DFT results

formula & symmetry & case & method & remark & result & experiment \\
\hline
Fr2BeH4 & Pnma, No. 62 & - & r2SCAN & - & nearest neighbours (Be–H) 1.47 Å; nearest neighbours (Fr–H) 3.10 Å & - \\
ZnBr2 (zinc bromide) & I4_1/acd, No. 142 & Li_i center, growth conditions most conducive to defect formation & r2SCAN+rVV10 with HSE06 band edges & further charges may be stable & formation energy with Fermi level at valence band top (charge +1) -2.16 eV & - \\
ordered In0.5Ga0.5N & Pmc2_1, No. 26 & C_N center, 2a (0, 0.18, 0.6) & r2SCAN with HSE06 band edges & further charges may be stable & transition level above valence band (0/-1) 0.61 eV; transition level below conduction band (0/-1) 0.97 eV & - \\
ordered CdGe0.5Si0.5P2 & I-4, No. 82 & V_Cd (q = 0) center, Wyckoff 2c, x = 0, y = 0.5, z = 0.25, cadmium-rich & r2SCAN & - & formation energy 3.04 eV & - \\
γ-MnO2 & C2/m & (001) surface, ending in O over O and Mn, from the bulk band edges & HSE06 & - & electron affinity 6.53 eV & MnO2 (β, P42/mnm): electron affinity = 5.29 eV (pyrolytic, high vacuum after heat treatment) \\
AgCoPO4 & P-1, No. 2 & (011) surface, top layer O, then O and AgCoP, from the bulk band edges & r2SCAN+U & - & electron affinity 3.74 eV & - \\
zinc-blende Si0.5Ge0.5 & - & H_i-B_Ge pair, alloy in an ordered configuration & HSE06 & - & transition level above valence band (0/-2) 0.95 eV; transition level below conduction band (0/-2) 0.14 eV & - \\
PbTiO3 (lead titanate) & C2/c, No. 15 & V_Pb center & HSE06 & further charges may be stable & transition level above valence band (+2/-2) 1.09 eV; transition level below conduction band (+2/-2) 2.76 eV & - \\
ordered Hf0.5Zr0.5O2 & Pc, No. 7 & V_Hf-F_O pair, alloy in an ordered configuration & HSE06 & F_O–v_Hf can rearrange into a lower defect & net spin moment (charge -3) 0 μB & - \\
WRu3 & Pm-3m, No. 221 & (110) surface, top layer a half-occupied layer of Ru, then WRu & r2SCAN & - & outer atoms move out from slab middle (Ru) -0.16 Å & - \\
AgIn2PSe2 & I-4m2, No. 119 & V_P center, growth conditions most conducive to defect formation & r2SCAN+rVV10 with HSE06 band edges & further charges may be stable & formation energy with Fermi level in mid gap 2.23 eV & - \\
YAgSe2 & P2_12_12_1, No. 19 & (010) surface, top layer Se, then Se and YAg, from the bulk band edges & r2SCAN & - & ionization energy 5.98 eV & - \\